Calculated properties

- zirconium aluminum boride Zr3AlB [Pm-3m, #221]: DFT-PBEsol enthalpy of formation -0.37 eV per atom